First-principles data

Within DFT (PBE), antifluorite sodium oxide is found to have a calculated bandgap energy of 1.9 eV.